We ran r2SCAN on As replacing Si at the (111) twin boundary in NiSi with the MnP structure (one segregated atom for every 1.14 nm² of boundary) (remark: not checked against measurements; the cut leaves faces that lie above the crystal's plain ones) and found that its Rice-Wang change in the work of separation per solute atom (negative if embrittling) (solute at its most stable site on either fracture surface) is -1.09 eV, its change in the work of separation per area (solute at its most stable site on either fracture surface) is -0.15 J/m² and its free-surface segregation energy from a substitutional site in bulk NiSi (negative if bound) (solute at its most stable site on either fracture surface) is -1.40 eV. We ran RPBE//rev-vdW-DF2 on AlCl2* → AlCl* + Cl* on Cu(111) (remark: this method puts whole depositions too far uphill) and found that its reaction energy (each species adsorbed separately) is 0.31 eV. When Pt at an interstitial site in GaN (charge +2, atom: Pt with 3 N at 1.81 to 2.19 Å and 4 Ga at 2.32 to 2.66 Å, part of the defect) is calculated with r2SCAN, the Bader charge of Pt (ground state) is 0.12 e. We ran harmonic transition-state theory on r2SCAN+rVV10//rev-vdW-DF2 on the reaction CH3NH2* → CH3NH* + H* on W(110) (remark: the same calculation in rev-vdW-DF2 missed its lab check on barriers) and found that its log10 of the forward rate constant in s⁻¹ (200 °C) is 5.5, its log10 of the forward rate constant in s⁻¹ (300 °C) is 6.8, its log10 of the forward rate constant in s⁻¹ (400 °C) is 7.7, its log10 of the backward rate constant in s⁻¹ (300 °C, per site at unit coverages) is -2.4 and its log10 of the reaction probability per collision from the gas (300 °C) is 0.0. When a surface Al atom (bonded to 3 O and F, and to C of the adsorbate; 1.4 Å below the adsorbate-free surface's top heavy atom) beside reacted GaMe3 (split into C2H6Ga (on F) and CH3 (on Al)) on amorphous Al2O3 with 7.2 F atoms/nm² (surface coverage 0.90 nm⁻²) is calculated with r2SCAN on r2SCAN+rVV10 geometries (remark: one small patch, and a learned potential made the glass; the surface is metastable, as it has a lower form; other products may be lower), the Bader charge of Al (ground state) is 2.46 e and the Bader charge of Al (with the core hole, counting its charge) is 2.77 e. When monoclinic (P21/c) Hf0.5Zr0.5O2 with N on 1.56% of the anion sites and F on 1.56% of the anion sites (stress-free, one quasi-random Hf16Zr16O62NF cell) is calculated with r2SCAN+rVV10, the mean static permittivity (at fixed strain) is 18.3, the lowest principal static permittivity (at fixed strain) is 15.2, the middle principal static permittivity (at fixed strain) is 19.2 and the highest principal static permittivity (at fixed strain) is 20.6. When the reaction SiH3* → SiH2* + H* on Si-terminated tetragonal WSi2(112) is calculated with RPBE//rev-vdW-DF2 (remark: not checked against measurements), the reaction energy (each species adsorbed separately) is -0.26 eV. When gaseous BFCl (name: chlorofluoroboron) is calculated with r2SCAN-D4//ωB97X-D3(BJ), the adiabatic ionization energy is 8.02 eV. We ran HSE06 ΔSCF on r2SCAN+rVV10 geometries on a C atom (in C8H10O2Ru; bonded to 3 H and C; one of 2 alike) of the adsorbed product of the step Ru(dmbd)(CO)3 → Ru(dmbd)(CO)2* + CO (dmbd = 2,3-dimethylbutadiene) on β-Si3N4(0001) termination carrying 6.0 NH2 + 6.0 NH per nm² (surface coverage 0.67 nm⁻²) (remark: its lab check passed, but had no case like this; the product may have lower forms) and found that its core-level C 1s binding energy (from the vacuum level of the adsorbate-free surface, calibrated to one measured line) is 289.26 eV. When a Ga atom (bonded to 4 O at 1.82 to 2.00 Å) in amorphous multicomponent oxide with In, Ga and Zn cations in a mole ratio of 2:2:1 (defect-free, melt-quenched sample 5) is calculated with LAK on r2SCAN geometries (remark: such values missed their lab check; a learned potential made the glass), the quadrupole coupling C_Q of ⁷¹Ga is 25.4 MHz. When an In atom (bonded to 5 O; 3.48 Å from the defect) at an O vacancy holding two H (charge 0; as two H on metals; the missing O was bonded to 4 In; nearest metals In at 2.0 Å, In at 2.1 Å, In at 2.9 Å, In at 3.2 Å and In at 3.6 Å) in amorphous In2O3 (a-In2O3) is calculated with r2SCAN (remark: not checked against measurements; a learned potential made the glass; the structure isn't a minimum in HSE06; with the core hole its sign may differ), the initial-state In 1s binding-energy shift (relative to its element's mean in the defect-free film) is 0.04 eV and the initial-state In 1s binding-energy shift (relative to the same atom without the defect) is -0.09 eV. When the gas-phase dissociation CdH → Cd + H is calculated with CCSD(T)//ωB97X-D3(BJ) (remark: not checked against measurements), the bond dissociation energy at 0 K is 0.66 eV. We ran r2SCAN on interstitial F in amorphous In-Zn oxide (In:Zn = 5:1) (charge -1, as a fluoride ion, with F bonded to In at 2.18 Å, In at 2.21 Å, In at 2.23 Å) (remark: a learned potential made the glass) and found that its highest harmonic wavenumber of the defect's atoms, with the host held is 401 cm-1 and its Bader charge of that F is -0.80 e. We ran RPBE//rev-vdW-DF2 on the dissociation of adsorbed SiCl3 into adsorbed SiCl2 and Cl on the Co/Si-terminated CoSi2(110) surface (remark: not checked against measurements) and found that its reaction energy (each species adsorbed separately) is 0.01 eV. We ran rev-vdW-DF2 on the reaction ZnCl* + H* → Zn* + HCl* on Ru(0001) (remark: this method missed its lab check) and found that its activation barrier from the separately adsorbed reactants is 1.47 eV. When the band of the umbrella of CH3 bonded to N (3 modes per cell) at the reacting site after the step N-H* + Hf(NEtMe)4 → N-Hf(NEtMe)3* + HNEtMe on AlN(10-10) fully covered with Al–NH2 and N–H groups (one adsorbate per top-layer Al or N) (0.9 nm² surface cell) is calculated with PBEsol (remark: not checked against measurements; the product may have lower forms; rough, from few k-points), the infrared intensity (per cell, summed over both in-plane directions) is 14 km/mol. We ran LAK on r2SCAN geometries on an O atom (bonded to 3 In; 2.63 Å from the defect) at interstitial H (charge -1; as H on metal; nearest metals In at 1.9 Å, In at 1.9 Å, In at 2.4 Å, Zn at 2.7 Å and In at 3.0 Å) in amorphous multicomponent oxide with In, Ga and Zn cations in a mole ratio of 10:1:1 (remark: such values missed their lab check; a learned potential made the glass; usually not the lowest form at this charge) and found that its quadrupole coupling C_Q of ¹⁷O is 4.19 MHz. We ran r2SCAN on hydrogen-doped β-Ga2O3 (C2/m) at a doping level of 9.5×10²⁰ cm⁻³ (1.67% of the oxygen sites) (ordered array of neutral impurities, 3 nearest-neighbor Ga of which 1 tetrahedral, pure host's r2SCAN lattice, local symmetry Cs, spin-orbit coupling neglected) (remark: the same calculation in HSE06 missed its lab check; another form is close in energy, and other methods may prefer it) and found that its optical effective mass along a (undoped host with as many electrons in rigid bands) is 0.436 m_e, its optical effective mass along b (undoped host with as many electrons in rigid bands) is 0.424 m_e and its optical effective mass normal to a and b (undoped host with as many electrons in rigid bands) is 0.417 m_e. We ran DD-RSH-CAM on F on Se's site in 2H-MoSe2 (P63/mmc) and found that its distance from the F atom to its nearest neighbour, Mo (charge 0) is 2.13 Å and its displacement of the F atom from the lattice site (charge 0) is 0.48 Å. We ran LAK on r2SCAN geometries on an In atom (bonded to 4 O and 1 H; to 5 O without the defect; 1.88 Å from the defect) at interstitial H (charge -1; as H on metal; nearest metals Zn at 1.7 Å, In at 1.9 Å, In at 2.8 Å, Zn at 3.0 Å and Zn at 3.2 Å) in amorphous multicomponent oxide with In, Ga and Zn cations in a mole ratio of 3:1:2 (remark: such values missed their lab check, which had only other elements; a learned potential made the glass; usually not the lowest form at this charge; includes a lasting rearrangement of the glass; the sign means little, as η is near 1) and found that its quadrupole coupling C_Q of ¹¹⁵In is 316 MHz. We ran LAK on r2SCAN geometries on an In atom (neighbours O at 2.00, 2.01, 2.11, 2.35 and 2.58 Å; nearest metal In at 3.36 Å; 4.61 Å from the defect) at an O vacancy (charge +1; the missing O was bonded to 3 Ga; nearest metals Ga at 1.9 Å, Ga at 1.9 Å, Ga at 2.2 Å, Ga at 2.9 Å and Zn at 3.4 Å) in amorphous InGaZnO4 (cooled at 3 K/ps) (remark: not checked against measurements; a learned potential made the glass; the isotropic part lacks core polarization; this form is never the stable one in HSE06) and found that its isotropic ¹¹⁵In hyperfine coupling is -20.7 MHz, its principal ¹¹⁵In hyperfine value (smallest in size) is -19.9 MHz, its principal ¹¹⁵In hyperfine value (middle in size) is -20.8 MHz and its principal ¹¹⁵In hyperfine value (largest in size) is -21.3 MHz. We ran HSE06 on r2SCAN geometries on an interstitial K impurity in a-Si:H with hydrogen concentration of 10 at.% (Fermi level at the middle of the band gap) (remark: not checked against measurements; a learned potential made the glass) and found that its most stable charge state is 1 e. When monoclinic HfO2 of space group P21/c doped with Al (6.25% of cation sites) and Si (3.12% of cation sites), compensated by vacancies on 1.56% of O sites (fully relaxed, single Hf29Al2SiO63 SQS) is calculated with LDA (remark: not checked against measurements), the mean optical permittivity is 4.80. We ran rev-vdW-DF2 on CH3OH adsorbed on Ir(111) (remark: this method missed its lab check) and found that its adsorption energy (negative if bound) is -0.71 eV and its formation energy (against CH4(g), H2O(g) and H2(g)) is 0.47 eV.